Relaxed structures from a DFT study of MoCl adsorbed on Mo(110) precovered with 5.3 C per nm²

They can include metastable forms and reference structures, such as a clean host or a free molecule. Learned potentials proposed many of the starting structures, and made any amorphous part.

A slab (C6ClMo65), relaxed in rev-vdW-DF2 with the first 32 atoms held:
72
Lattice="10.9074 0 0 -3.6358 10.2836 0 0 0 22.5" pbc="T T F"
Mo 0 0 6
Mo 2.727 0 6
Mo 5.454 0 6
Mo 8.181 0 6
Mo -0.909 2.571 6
Mo 1.818 2.571 6
Mo 4.545 2.571 6
Mo 7.272 2.571 6
Mo -1.818 5.142 6
Mo 0.909 5.142 6
Mo 3.636 5.142 6
Mo 6.363 5.142 6
Mo -2.727 7.713 6
Mo 0 7.713 6
Mo 2.727 7.713 6
Mo 5.454 7.713 6
Mo 0.909 1.285 8.226
Mo 3.636 1.285 8.226
Mo 6.363 1.285 8.226
Mo 9.089 1.285 8.226
Mo 0 3.856 8.226
Mo 2.727 3.856 8.226
Mo 5.454 3.856 8.226
Mo 8.181 3.856 8.226
Mo -0.909 6.427 8.226
Mo 1.818 6.427 8.226
Mo 4.545 6.427 8.226
Mo 7.272 6.427 8.226
Mo -1.818 8.998 8.226
Mo 0.909 8.998 8.226
Mo 3.636 8.998 8.226
Mo 6.363 8.998 8.226
Mo 4.549 2.592 10.346
Mo -0.902 2.612 10.384
Mo -1.812 5.149 10.436
Mo 3.668 5.152 10.421
Mo -0.022 7.696 10.441
Mo 2.69 7.668 10.448
Mo 8.16 7.7 10.42
Mo 2.745 0.018 10.533
Mo 1.841 2.573 10.496
Mo 0.922 5.136 10.454
Mo 6.368 5.13 10.451
Mo 5.421 7.699 10.487
Mo -3.62 10.281 10.533
Mo 1.858 10.272 10.512
Mo 4.539 10.279 10.48
Mo 7.299 2.54 10.554
Mo 9.46 1.388 12.584
Mo 4.184 1.468 12.554
Mo 5.461 3.881 12.636
Mo -0.916 6.353 12.625
Mo 1.759 6.399 12.596
Mo 0.579 8.833 12.638
Mo -0.046 3.878 12.67
Mo 8.247 3.907 12.708
Mo 2.784 3.959 12.656
Mo 7.278 6.365 12.68
Mo -2.184 8.816 12.667
Mo 5.965 8.813 12.74
Mo 3.338 8.896 12.698
C 0.056 0.001 12.818
C 5.58 0.069 12.842
Mo 4.466 6.4 12.766
Mo 1.423 1.468 12.906
C -0.809 10.278 13.009
Mo 6.955 1.487 13.353
C 4.658 10.226 13.537
C 1.456 3.172 13.9
C 6.897 3.31 14.229
Mo 6.313 5.182 14.609
Cl 4.423 6.5 15.32
